First-principles data

Na2O4Pd3 (space group Immm) / HSE06 hybrid DFT / lowest zone-centre optic mode frequency (negative when imaginary): 74.46 cm^-1
Br3CaI3In2Pb (space group P1) / HSE06 hybrid DFT / shear sound speed (polycrystalline): 1.111 km s⁻¹ / Debye temperature (elastic): 107.0 K